Computed values

We ran DFT-LDA on GaAl4P2As3 in R3m, #160 and found that its hole mass (harmonic mean over directions) is 0.222 m_e. We ran r²SCAN on NiAs-type AlP in P63/mmc, #194 and found that its density of states within about 0.4 eV of the Fermi level is 0.150 states/eV per atom.